{"formula": "gaseous TiCl3(NH3)", "case": "name: amminetrichlorotitanium", "xc": "ωB97M-V//ωB97X-D3(BJ)", "Ti 3d character of the vertically ionized orbital [%]": 76, "Cl 3p character of the vertically ionized orbital [%]": 16, "weight of the vertical-ionisation hole orbital outside the span of the occupied free-atom shells [%]": 7, "RMS radius of the orbital vacated by vertical ionization [Å]": 1.2}
{"formula": "gaseous Ti(OMe)", "case": "name: methoxotitanium", "xc": "ωB97M-V//ωB97X-D3(BJ)", "remark": "a ground state's spin is unsure", "Ti 3d character of the vertically ionized orbital [%]": 88, "weight of the vertical-ionisation hole orbital outside the span of the occupied free-atom shells [%]": 6, "RMS radius of the orbital vacated by vertical ionization [Å]": 1.1}
{"formula": "gaseous TiCp(NMe2)", "case": "name: (cyclopentadienyl)(dimethylamido)titanium", "xc": "ωB97M-V//ωB97X-D3(BJ)", "Ti 3d character of the vertically ionized orbital [%]": 72, "Ti 4s character of the vertically ionized orbital [%]": 21, "RMS radius of the orbital vacated by vertical ionization [Å]": 1.4}
{"formula": "gaseous Ti(NMe2)2", "case": "name: bis(dimethylamido)titanium", "xc": "ωB97M-V//ωB97X-D3(BJ)", "Ti 3d character of the vertically ionized orbital [%]": 50, "Ti 4s character of the vertically ionized orbital [%]": 44, "RMS radius of the orbital vacated by vertical ionization [Å]": 1.7}
{"formula": "gaseous Ti(OMe)3", "case": "name: trimethoxotitanium", "xc": "ωB97M-V//ωB97X-D3(BJ)", "Ti 3d character of the vertically ionized orbital [%]": 76, "Ti 4s character of the vertically ionized orbital [%]": 17, "weight of the vertical-ionisation hole orbital outside the span of the occupied free-atom shells [%]": 5, "RMS radius of the orbital vacated by vertical ionization [Å]": 1.2}
{"formula": "gaseous TiCl2(NEt2)", "case": "name: dichloro(diethylamido)titanium", "xc": "ωB97M-V//ωB97X-D3(BJ)", "Ti 3d character of the vertically ionized orbital [%]": 80, "Ti 4s character of the vertically ionized orbital [%]": 11, "weight of the vertical-ionisation hole orbital outside the span of the occupied free-atom shells [%]": 5, "RMS radius of the orbital vacated by vertical ionization [Å]": 1.2}